Computed values

* MgCdB₄ in Pmmm: vdW-DF-cx (remark: doubtful: it includes the strain energy of another functional's geometry) ΔH_mix relative to MgB₂ (P6/mmm) and CdB₂ (P6/mmm) 9.888 meV atom⁻¹